First-principles data

Task: estimate the DFT (PBEsol) result for an orthorhombic NiCo2Fe3(100) slab (Cmmm) (film 7.6 angstroms in thickness).
Answer: N(E) within ~0.2 eV of E_F 0.943 states/eV per atom, spin polarization near the Fermi level -71.37 % and highest spin moment of any atom 2.900 μB

Task: estimate the DFT (LDA) result for the (001) surface of Ti2Ag (I4/mmm) (11.8 Å film).
Answer: N(E) within ~0.2 eV of E_F 1.595 states/eV per atom

Q: What does DFT (PBE) give for a hexagonal W2TaN3(11-20) slab (P-6m2) (film 7.3 angstroms in thickness)?
A: The N(E) within ~0.2 eV of E_F is 0.451 states/eV per atom.

Q: What does DFT (PBEsol) give for a tetragonal AgCo2(110) slab (I4/mmm) (film 3.8 angstroms in thickness)?
A: The N(E) within ~0.2 eV of E_F is 1.229 states/eV per atom, the spin polarization near the Fermi level is -79.46 % and the highest spin moment of any atom is 1.866 μB.

Q: What does DFT (LDA) give for a rutile tungsten dioxide(100) slab (film 7.4 angstroms in thickness)?
A: The N(E) within ~0.2 eV of E_F is 0.368 states/eV per atom.

Q: What does DFT (r2SCAN) give for the (11-20) surface of Ti4CN3 (R-3m) (7.5 Å film)?
A: The N(E) within ~0.2 eV of E_F is 0.394 states/eV per atom.

Q: What does WC give for orthorhombic SnPb (Pmma)?
A: The N(E) within ~0.2 eV of E_F is 0.180 states/eV per atom.

Q: What does DFT (LDA) give for a monoclinic Sn2Ni3Sb2(001) slab (C2/m) (film 5.1 angstroms in thickness)?
A: The N(E) within ~0.2 eV of E_F is 0.582 states/eV per atom.

Q: What does WC give for a tetragonal Al5Cu2Ni3(110) slab (P4/mmm) (film 8.3 angstroms in thickness)?
A: The N(E) within ~0.2 eV of E_F is 0.395 states/eV per atom.

Q: What does WC give for hcp hafnium (P63/mmc)?
A: The N(E) within ~0.2 eV of E_F is 0.813 states/eV per atom.

Q: What does DFT (r2SCAN) give for the (010) surface of W2Mo (Cmmm) (14.3 Å film)?
A: The N(E) within ~0.2 eV of E_F is 0.838 states/eV per atom.

Q: What does DFT (PBE) give for a (0001) film of HfSn2 (about 13 Å thick, with Si for the outermost Sn)?
A: The N(E) within ~0.2 eV of E_F is 0.636 states/eV per atom.

Task: estimate the DFT (r2SCAN) result for a (10-10)-oriented film of NbN (niobium nitride) (thickness of about 10 Å, with substitution of the outermost Nb by Ta).
Answer: N(E) within ~0.2 eV of E_F 0.417 states/eV per atom

Task: estimate the DFT (PBEsol) result for a C54 titanium disilicide(010) slab (Fddd) (film 4.1 angstroms in thickness).
Answer: N(E) within ~0.2 eV of E_F 0.739 states/eV per atom

Q: What does PW91 give for the (101) surface of phi-AgIn2 (I4/mcm) (11.1 Å film) (remark: doubtful)?
A: The N(E) within ~0.2 eV of E_F is 0.391 states/eV per atom.

Task: estimate the DFT (PBE) result for a L12 Ni3Mn(111) slab (Pm-3m) (film 6.2 angstroms in thickness).
Answer: N(E) within ~0.2 eV of E_F 1.251 states/eV per atom, spin polarization near the Fermi level -33.83 % and highest spin moment of any atom 3.559 μB

Q: What does DFT (r2SCAN) give for a (110)-oriented film of NiPdMn2 (slab thickness of about 8 Å, indexed in the ordered cell, Mn atoms nearest the surface replaced with Cr)?
A: The N(E) within ~0.2 eV of E_F is 0.687 states/eV per atom, the spin polarization near the Fermi level is 11.51 % and the highest spin moment of any atom is 3.738 μB.

Q: What does DFT (PBEsol) give for orthorhombic AlCu2Au (Pmmm)?
A: The N(E) within ~0.2 eV of E_F is 0.308 states/eV per atom, the average Fermi velocity is 9.508 10⁵ m/s, the modulus of rigidity (Hill average) is 39.37 GPa, the Young's modulus (Voigt–Reuss–Hill average) is 108.6 GPa, the Poisson's ratio (Voigt–Reuss–Hill average) is 0.379 and the aggregate compressional wave velocity V_P is 4.366 km/s.

Q: What does DFT (PBE) give for a D0a Ni3Mo(100) slab (film 6.2 angstroms in thickness)?
A: The N(E) within ~0.2 eV of E_F is 0.962 states/eV per atom.

Task: estimate the DFT (PBEsol) result for a B2 RuAl(110) slab (Pm-3m) (film 6.4 angstroms in thickness).
Answer: N(E) within ~0.2 eV of E_F 0.950 states/eV per atom

Task: estimate the RPBE result for an orthorhombic CSi2(100) slab (Imm2) (film 4.8 angstroms in thickness).
Answer: N(E) within ~0.2 eV of E_F 0.548 states/eV per atom

Q: What does DFT (PBEsol) give for a (111)-oriented film of MgLa3 (thickness of about 12 Å, with substitution of the outermost La by Ag) (remark: doubtful)?
A: The N(E) within ~0.2 eV of E_F is 0.656 states/eV per atom.

Task: estimate the PBE+rVV10L result for a (110) film of TiN (about 8 Å thick, with Hf for the outermost Ti).
Answer: N(E) within ~0.2 eV of E_F 0.548 states/eV per atom

Task: estimate the DFT (r2SCAN) result for an orthorhombic W3V(010) slab (Cmmm) (film 11.1 angstroms in thickness).
Answer: N(E) within ~0.2 eV of E_F 0.705 states/eV per atom

Q: What does DFT (PBE) give for an orthorhombic nickel germanide(100) slab (film 13.5 angstroms in thickness)?
A: The N(E) within ~0.2 eV of E_F is 0.486 states/eV per atom.

Q: What does optB86b-vdW give for an orthorhombic TiNiGeV(100) slab (Pmn21) (film 8.4 angstroms in thickness)?
A: The N(E) within ~0.2 eV of E_F is 1.036 states/eV per atom, the spin polarization near the Fermi level is 3.38 % and the highest spin moment of any atom is 1.165 μB.

Task: estimate the DFT (PBEsol) result for an orthorhombic PdTiSi2(010) slab (Pmc21) (film 9.5 angstroms in thickness).
Answer: N(E) within ~0.2 eV of E_F 0.563 states/eV per atom

Q: What does DFT (PBE) give for a monoclinic CuCo(100) slab (C2/m) (film 16.5 angstroms in thickness)?
A: The N(E) within ~0.2 eV of E_F is 0.900 states/eV per atom, the spin polarization near the Fermi level is -62.29 % and the highest spin moment of any atom is 1.698 μB.

Task: estimate the DFT (PBEsol) result for the (111) face of cubic Fe (iron) (Fm-3m) (film 9.8 angstroms in thickness) (remark: doubtful).
Answer: N(E) within ~0.2 eV of E_F 1.786 states/eV per atom

Q: What does rSCAN give for a bcc molybdenum(001) slab (film 9.5 angstroms in thickness)?
A: The N(E) within ~0.2 eV of E_F is 0.913 states/eV per atom.

Task: estimate the AM05 result for an orthorhombic NiCoGeSi(010) slab (Pmn21) (film 10.7 angstroms in thickness).
Answer: N(E) within ~0.2 eV of E_F 0.790 states/eV per atom

Q: What does WC give for a (11-20)-oriented film of BaSi2 (barium disilicide) (thickness of about 10 Å, with substitution of the outermost Ba by Sr)?
A: The N(E) within ~0.2 eV of E_F is 0.340 states/eV per atom.